Computed values

Calculations on B on Si's site next to interstitial Cu in α-quartz SiO2 (P3221) (charge +1, spin 1/2, about C1 symmetry, nucleus: Si with 4 O at 1.60 to 1.66 Å, 3.4 Å from the atom with the most spin) with HSE06 hybrid DFT (remark: the isotropic part lacks core polarization) yield a ²⁹Si a_iso of -5.54 MHz and a silicon-29 dipolar hyperfine coupling constant (A∥ − A_iso)/2 of -0.94 MHz.
Calculations on an added Cl atom (bonded to 1 C at 1.79 Å; 0.9 Å into the amorphous SiO2 from the interface at the Si face (0001) of 4H-SiC) at a C dangling bond (backed by three C, a C on a Si site of the top layer) with added Cl (charge 0; at the interface at the Si face (0001) of 4H-SiC) in a stack of atomistic model 4 of SiO2 on the basal planes of 4H-SiC with PBEsol ΔSCF on HSE06 geometries (remark: atoms' shifts narrowly missed their lab check; one small model of the interface) yield a Cl 2p3/2 BE (vs. 4H-SiC VBM, calibrated to one measured line) of 197.89 eV.
With scalar-relativistic r2SCAN, we obtain for an isolated pair of neutral As and Ru atoms (lowest electronic state found) an energy gap between the two lowest electronic configurations found at 1 Å of 0.16 eV, an energy gap between the two lowest electronic configurations found at 1.1 Å of 0.17 eV, an energy gap between the two lowest electronic configurations found at 1.2 Å of 0.67 eV, an energy gap between the two lowest electronic configurations found at 1.5 Å of 0.55 eV, an energy gap between the two lowest electronic configurations found at 1.6 Å of 0.23 eV and an energy gap between the two lowest electronic configurations found at 1.8 Å of 0.12 eV.
With optB88-vdW//rev-vdW-DF2, we obtain for the reaction W((CH3)3CN)(N(CH3)2)* → W((CH3)3CN)* + N(CH3)2* on Si-terminated tetragonal WSi2(112) (remark: the same calculation in rev-vdW-DF2 missed its lab check) an energy barrier for the surface reaction from the adsorbed initial state of 0.50 eV.
Calculations on gaseous Sn(iPr-amd)2 (from the crystal with space group Pbca, 8 formula units per primitive cell) with rev-vdW-DF2 yield a magnitude of the molecular dipole of 1.57 D, a lowest harmonic vibrational frequency of 43 cm⁻¹ and an average length of the Sn–N bonds of 2.329 Å.
With transition-state theory on rev-vdW-DF2//r2SCAN+rVV10, we obtain for the reaction [C4H9O3P]H* + RuCp2 → [C4H9O3P]Ru(C5H5)* + CpH (RuCp2 = bis(cyclopentadienyl)ruthenium) at a full inhibitor layer of butylphosphonic acid (bound by BuPO3H2 → PC4H10O3* + ½ H2; 5.4 per nm²) on clean Cu(111) (1.48 nm² periodic slab, gas held at 10 Pa) (remark: not checked against measurements; from a constrained structure, not a true saddle; with estimated vibrations) a log10 k_fwd (k_fwd in s⁻¹, adsorbed reactant) at 250 °C of -45.8.
Calculations on Pd_{Zr} in monoclinic ZrO2 (P21/c) (q = 0) with r2SCAN meta-GGA yield an O QTAIM charge (single atom, 2.0 Å from the defect centre, lower-valued of 2 site types there) of -1.19 e, a mean Bader charge on the 3 O atoms in the higher-valued of 2 groups at 2.0 Å from the defect centre of -1.09 e, a q_Bader(O) for one atom 2.1 Å from the defect center of -1.21 e, a q_Bader(O) for one atom 2.2 Å from the defect center of -1.21 e, a q_Bader(O) for one atom 2.9 Å from the defect center of -1.29 e and a q_Bader(Zr) for one atom 3.2 Å from the defect center of 2.66 e.
With a collision-limit estimate on ωB97M-V//PBE0-D3(BJ), we obtain for the gas-phase reaction Zr(NMe2)(OMe)3 → Zr(NMe2)(OMe)2 + OMe (remark: not checked against measurements) a log10 of the upper-bound first-order rate constant (s⁻¹) in the high-pressure limit at 200 °C of -32.4, a log10 of the upper-bound first-order rate constant (s⁻¹) in the high-pressure limit at 300 °C of -23.4 and a log10 of the upper-bound first-order rate constant (s⁻¹) in the high-pressure limit at 400 °C of -17.1.
Calculations on As_{Hf} in baddeleyite-type HfO2 (M_tot = 0 μ_B at q = +1, M_tot = 1 μ_B at q = 0) with HISS (remark: one charge is never the lowest (negative U); this method missed its lab check) yield a (1+/0) thermodynamic transition level above the valence band edge of 3.44 eV and a (1+/0) thermodynamic transition level below the conduction band edge of 3.13 eV.
With transition-state theory on PBE0-D3(BJ), we obtain for the gas-phase reaction RuHI2 → RuI + HI (remark: not checked against measurements; the saddle lies below the separated products; spin-orbit coupling is treated only roughly) a log10 k∞ (s⁻¹) at 200 °C of -7.5, a log10 k∞ (s⁻¹) at 300 °C of -3.4 and a log10 k∞ (s⁻¹) at 400 °C of -0.4.
With r2SCAN+rVV10, we obtain for Mg,O-codoped wurtzite GaN with 2.08% of the cation sites occupied by Mg and 2.08% of the anion sites by O (single-domain, fully relaxed Ga47MgN47O supercell, one special quasi-random structure) (remark: not checked against measurements) an e33 piezoelectric coefficient of 0.81 C/m², an e31 piezoelectric coefficient of -0.45 C/m², an e15 piezoelectric coefficient of -0.32 C/m² and an e31,eff of a substrate-clamped thin film of -0.65 C/m².
Calculations on self-trapped holes (peroxide, charge state +2) in amorphous In-Zn-O (In:Zn = 1:1) (on atoms within a few Å of an O site at the top of the valence band, originally bonded to Zn at 2.00 Å, In at 2.09 Å, Zn at 2.09 Å, In at 2.17 Å) with DD-PBE0 (remark: a learned potential made the glass; not checked against measurements, and a related check on crystals missed; one site in one model) yield a (2+/0) thermodynamic transition level below the conduction band edge of 1.20 eV and a (2+/0) thermodynamic transition level above the valence band edge of 1.35 eV.
With r2SCAN ΔSCF, we obtain for an O atom (neighbours Ga at 1.86 Å (which has 4 O), Zn at 2.02 Å (4 O), In at 2.19 Å (5 O), In at 2.26 Å (6 O); 2.57 Å from the defect) at an O vacancy (charge 0; the missing O was bonded to 2 In, 1 Ga and 1 Zn; nearest metals In at 2.1 Å, Zn at 2.2 Å, In at 2.3 Å, Ga at 2.4 Å and Zn at 3.3 Å) in amorphous InGaZnO4 (remark: not checked against measurements; a learned potential made the glass) a XPS chemical shift ΔEb of the O 1s level relative to its mean in the defect-free film of 0.99 eV.
Calculations on a Ga atom (bonded to 4 O; 2.91 Å from the defect) at an O vacancy (charge +2; the missing O was bonded to 1 Ga and 2 Zn; nearest metals Ga at 2.3 Å, Zn at 2.9 Å, Ga at 2.9 Å, Zn at 2.9 Å and Ga at 3.3 Å) in amorphous ternary oxide containing gallium and zinc in a mole ratio of 5 to 1 with r2SCAN meta-GGA (remark: not checked against measurements; a learned potential made the glass; without the cell's charged background, about 0.2 eV higher per unit of positive charge; with the core hole its sign may differ) yield an initial-state gallium 1s core-electron binding energy minus its mean value in the film without defects of 0.47 eV and a Ga 1s binding energy shift in the initial-state approximation, relative to the same atom without the defect of 0.16 eV.
With r2SCAN meta-GGA, we obtain for interstitially incorporated Cu in amorphous AlN (defect charge +1, ensemble average over cells) (remark: a learned potential made the glass) a Bader net charge qB of Cu at the initial site of the migration path of 0.34 e, an initial-state total magnetic moment for migration of 0 μ_B, a nearest-neighbour distance of Cu in the initial state of migration of 1.84 Å and an elastic strain energy of the glass network at the start of migration of 0.91 eV.
With rev-vdW-DF2 on r2SCAN+rVV10 geometries, we obtain for the reaction Si-N + H2O → Si-OH + H-N of one molecule with one Si-N bond in hydrogenated amorphous silicon carbonitride (a-SiCN:H, 39 at.% H, Si36N22C28H54 cell) (arithmetic mean across 3 typical bonds) (remark: the same calculation in r2SCAN+rVV10 missed its lab check on reaction energies; the glass is a bond-switching model; at some sites the attacked bond doesn't fully break) a reaction energy relative to the gas-phase molecule and the pristine glass (negative = exothermic) of 0.62 eV.
With RPBE ΔSCF on r2SCAN+rVV10 geometries, we obtain for a C atom (bonded to 3 H and C; 5.5 Å above the adsorbate-free surface's top heavy atom; one of 3 alike) of intact adsorbed Si(OEt)4 on Ru(0001), with a quarter layer of O in hcp hollows (2×2) (coverage 0.99 per nm²) (remark: its lab check passed, but had no case like this; the hole is probably overscreened in this small cell; a charge-transfer final state, so the main line may lie higher) a C 1s BE (vs. EF, one-point calibration to experiment) of 286.21 eV.
Calculations on the gas-phase dissociative electron attachment e⁻ + BH2(OH) → BH(OH)⁻ + H with r2SCAN-D4//ωB97X-D3(BJ) (remark: not checked against measurements) yield a 0 K thermochemical limit for the reaction of 4.31 eV.
Calculations on Mg-doped wurtzite ZnO with Mg on 33.3% of cation sites ((0001) layer biaxially strained by +1%, one quasi-random Zn32Mg16O48 structure, one polar domain) with DFT-LDA (remark: the same calculation in r2SCAN+rVV10 missed its lab check) yield an effective piezoelectric coefficient d33,f of a clamped film along the film normal of 9.00 pm/V.
With DFT (PBEsol), we obtain for Mg_{i} diffusion in hafnium zirconium oxide (HfZrO4) (Pc) (an ordered alloy, path: the lowest for long-range travel along one line, charge +2) (remark: a rival form or path lies close; not checked against measurements) a ΔP_min, lowest principal value of the transition-state elastic dipole tensor less the orientational average of the ground-state one (P > 0 for expansion) of -13.0 eV, a ΔP2 (ΔP1 ≤ ΔP2 ≤ ΔP3), principal values of the saddle-point elastic dipole minus the orientation-averaged ground-state dipole, positive = expansive of 0.4 eV and a maximum eigenvalue of the elastic dipole difference P_saddle − ⟨Pgs⟩, with ⟨ ⟩ the average over orientations (positive = expansive) of 8.0 eV.
Calculations on B3-type GaN with Sc at 4.17% cation-site occupancy (fully relaxed, single Ga46Sc2N48 SQS) with DFT (PBEsol) (remark: not checked against measurements) yield an E − Ewz of 15.8 meV per formula unit.
With scalar-relativistic r2SCAN, we obtain for an isolated pair of neutral Al and Cu atoms (lowest electronic state found) an energy gap between the two lowest electronic configurations found at 0.5 Å of 0.43 eV, an energy gap between the two lowest electronic configurations found at 0.6 Å of 0.56 eV, an energy gap between the two lowest electronic configurations found at 0.7 Å of 0.56 eV, an energy gap between the two lowest electronic configurations found at 0.8 Å of 0.23 eV, an energy gap between the two lowest electronic configurations found at 0.9 Å of 0.43 eV and an energy gap between the two lowest electronic configurations found at 1 Å of 0.02 eV.
With r2SCAN on r2SCAN+rVV10 geometries, we obtain for the reaction Si-N + H2 → Si-H + H-N of one molecule with one Si-N bond in Si3N4 with an amorphous structure (single typical site: bond length 1.74 Å, Si under attack with 4 N neighbors, departing N with 3 Si neighbors and angles to the bond of 93° and 145°) (remark: barely checked against measurements; a learned potential made the glass; other bonds change too; probably about 0.2 eV too low, to judge by coupled cluster on molecules; the attacked bond doesn't fully break) an energy of the activated complex relative to the free gas and the bare glass of 2.53 eV and an Ea (from the molecule's lowest state next to the bond) of 1.15 eV.
With r2SCAN+rVV10//rev-vdW-DF2, we obtain for solid Zn2(C7H16NO)2(Et)2 (C7H16NO has SMILES CN(C)CCC(C)(C)[O-]) (molecular crystal, space group P21/c, 2 formula units per primitive cell) (remark: the same calculation in rev-vdW-DF2 missed its lab check on differences between like compounds; melting and decomposition are ignored) a log10 VP (Pa, 25 °C) of -4.6, a log10 VP (Pa, 100 °C) of 0.0, a log10 VP (Pa, 150 °C) of 2.1, a log10 VP (Pa, 200 °C) of 3.8 and a temperature giving 1 Torr saturation vapor pressure over the solid of 424 K.